DFT results

[rev-vdW-DF2 on r2SCAN+rVV10 geometries] hydrogenated amorphous silicon carbide (a-SiC:H, 42 at.% H, Si40C44H60 cell), reaction Si-CH3 + H2S → Si-SH + CH4 of one molecule with one Si-CH3 bond, single reactive Si–C bond (1.87 Å, chosen for low TS energy), attacked Si coordinated to 1 H and 3 C, leaving C coordinated to 3 H and 1 Si, making 107°, 112° and 114° with the bond (remark: barely checked against measurements; the glass is a bond-switching model; probably about 0.2 eV too low, to judge by coupled cluster on molecules): transition-state energy (relative to the free gas and the empty glass) = 1.78 eV, activation barrier (from the molecule's lowest state beside the bond) = 1.78 eV
[r2SCAN+rVV10] α-cristobalite SiO2(101) with 4.9 single silanols per nm², reaction O-AlEt2* + OH → O-AlEt(OH)* + Et (ligand's substitution by a radical; following O-H* + AlEt3 → O-AlEt2* + C2H6; the grafted Al is bonded to one O and one OH of the surface), 1.63 nm² cell (remark: not checked against measurements): reaction energy (from the separated reactants to the separated products) = -2.55 eV, reaction energy (from the separated reactants to the separated products, at the best site found) = -2.77 eV, reaction energy (from the separated reactants to the adsorbed products, before desorption) = -2.87 eV, desorption energy of the gaseous product = 0.32 eV
[r2SCAN+rVV10] shorted TiC/PbZr0.5Ti0.5O3/TiC ferroelectric capacitor (tetragonal P4mm film, all layers (001)-oriented), 16 cation planes thick, ending in (Zr,Ti)O2 below and PbO above, ordered alloy, rock-salt TiC strained to fit the film, abrupt single-domain model, polarized toward the top interface, planes counted from the interface that the polarization points away from (remark: not checked against measurements; the electrode is strained by up to 7.7%): out-of-plane polar cation-anion offset in cation plane 1 = 0.37 Å, out-of-plane polar cation-anion offset in cation plane 2 = 0.41 Å, out-of-plane polar cation-anion offset in cation plane 3 = 0.33 Å, out-of-plane polar cation-anion offset in cation plane 4 = 0.42 Å, out-of-plane polar cation-anion offset in cation plane 5 = 0.32 Å, out-of-plane polar cation-anion offset in cation plane 6 = 0.42 Å
[harmonic transition-state theory on rev-vdW-DF2] NH3(ads) → NH2(ads) + H(ads) on Si-terminated Mo5Si3(110) (remark: this method missed its lab check on barriers): log10 of the forward rate constant in s⁻¹ (200 °C) = 4.2, log10 of the forward rate constant in s⁻¹ (300 °C) = 5.6, log10 of the forward rate constant in s⁻¹ (400 °C) = 6.5, log10 of the backward rate constant in s⁻¹ (300 °C, per site at unit coverages) = -1.8, log10 of the reaction probability per collision from the gas (300 °C) = -2.6
[hybrid DFT (HSE06)] In_Si in free-standing monolayer WSi2N4 (remark: an unsure charge correction; such values missed their lab check): transition level above valence band (-1/-2) = 2.72 eV, transition level below conduction band (-1/-2) = -0.09 eV, transition level relative to the vacuum level (-1/-2) = -2.76 eV
[DFT (r2SCAN)] O vacancy filled by one H in amorphous In2O3 (150-atom simulation cells), site mean (remark: a learned potential made the glass; not checked against measurements; only 5 of 12 sites gave a value; in r2SCAN it would probably ionise first at some sites): lowest single-hop barrier (charge +1, from H on metal to a hydroxyl) = 1.03 eV
[one-shot HSE06 on r2SCAN+rVV10 orbitals and geometries] a free-standing (0001) film of 6 cation layers cut from hexagonal (P-3m1) La2O3, indexed on a 3.9 × 3.9 × 6.1 Å cell, 2×2 cell, bare, doped with 2 N for O and 1 O vacancy per 53 Å² cell, dopants in the middle layers (remark: not checked against measurements; the k-mesh can miss a band edge): ionisation energy (face with the higher vacuum level) = 4.90 eV, ionisation energy (face with the lower vacuum level) = 4.45 eV, electron affinity (face with the higher vacuum level) = 1.64 eV, electron affinity (face with the lower vacuum level) = 1.19 eV, computed band gap (counting any surface states) = 3.26 eV
[r2SCAN+rVV10] H/Ge(111) at 1 ML coverage (one H atop each surface Ge), band of the antisymmetric deformation of CH3 bonded to N (mixed with the umbrella of CH3 bonded to N; 12 modes per cell) at the reacting site after the step Ge-H* + Hf(NMe2)4 → Ge-Hf(NMe2)3* + HNMe2, cell area 1.2 nm² (remark: not checked against measurements; the product may have lower forms): infrared intensity (per cell, field normal to the surface) = 22 km/mol
[rev-vdW-DF2] loss of one F atom from adsorbed Hf(NH)F2 to the Hf/N-terminated HfN(100) surface, leaving Hf(NH)F* and F* (remark: this method missed its lab check): activation barrier from the adsorbed reactant = 0.91 eV
[ωB97X-D3(BJ)] product complex of the gas-phase silylation NiCp(NO) + SiH4 → Ni(SiH3)(NO) + CpH, spin singlet (remark: spin-contaminated): entropy at 298 K and 1 bar relative to the separated reactants = -114.6 J/(mol K), N-Si distance (additional bond between the two reactants) = 2.88 Å, N-Si Mayer bond order (additional bond between the two reactants) = 0.19, total Hirshfeld charge on the first reactant's atoms = 0.10 e, magnitude of the net spin population on the first reactant's atoms = 0.04
[ωB97X-D3(BJ)] the transition state of the gas-phase ligand exchange Ti(N(CH3)2)3Cp + AlH3 → TiH(N(CH3)2)3 + AlH2Cp, singlet path, step 1 of 2: Ti-C distance (bond that the reaction breaks) = 2.43 Å, Ti-C Mayer bond order (bond that the reaction breaks) = 1.09, Al-H distance (bond that the reaction breaks) = 1.59 Å, Al-H Mayer bond order (bond that the reaction breaks) = 0.74, Ti-H distance (bond that the reaction forms) = 2.31 Å, Ti-H Mayer bond order (bond that the reaction forms) = 0.22
[DFT (r2SCAN)] amorphous In-Ga mixed oxide with a molar In-to-Ga ratio of 1:5, Ga atom (bonded to 4 O; 3.61 Å from the defect) at an O vacancy (charge 0; the missing O was bonded to 3 Ga; nearest metals Ga at 1.5 Å, Ga at 1.7 Å, Ga at 1.9 Å, Ga at 3.6 Å and Ga at 3.6 Å) (remark: not checked against measurements; a learned potential made the glass; with the core hole its sign may differ): initial-state Ga 1s binding-energy shift (relative to its element's mean in the defect-free film) = 0.07 eV, initial-state Ga 1s binding-energy shift (relative to the same atom without the defect) = 0.30 eV
[rev-vdW-DF2] reaction Rh(Cp)* → Rh(cyclo[CCHCHCHCH])* + H* on Rh(100): C-H distance in the transition state (breaking bond) = 1.56 Å, magnitude of the transition state's imaginary frequency (rigid slab) = 764 cm-1, net Bader charge on the adsorbate in the transition state = -0.21 e, zero-point correction to the forward barrier = -0.23 eV
[r2SCAN+rVV10] short-circuited V/PbZr0.5Ti0.5O3/V heterostructure (tetragonal P4mm film, all layers (001)-oriented), 17 cation planes thick, ending in PbO, ordered alloy, bcc V strained to fit the film, single domain, at the interface that the polarization points toward (remark: not checked against measurements; the electrode is strained by up to 5.3%; an interface reacted): areal density of contacts from the film's O to the electrode's V = 3.1 per nm², shortest length of contacts from the film's O to the electrode's V = 1.96 Å, mean length of contacts from the film's O to the electrode's V = 1.96 Å, areal density of contacts from the film's Pb to the electrode's V = 18.9 per nm², shortest length of contacts from the film's Pb to the electrode's V = 2.67 Å, mean length of contacts from the film's Pb to the electrode's V = 3.07 Å
[DFT (r2SCAN)] substitutional P on the Ta site in amorphous Ta4N, mean of the per-site values (remark: not checked against measurements; a learned potential made the glass; some hops don't start from their lowest state; some hops end in hardly any well; sites were chosen for an easy hop of the host's atom): barrier to hop into a neighbouring Ta vacancy = 1.76 eV
[rev-vdW-DF2] hydrogen loss from adsorbed CH3CH2CH2CH3 (CH3CH2CH2CH3* → CH3CH2CH2CH2* + H*) on the Si/Ti-terminated C54-TiSi2(131) slab with bulk axes a < b < c (remark: not checked against measurements): reaction energy (each species adsorbed separately) = 0.20 eV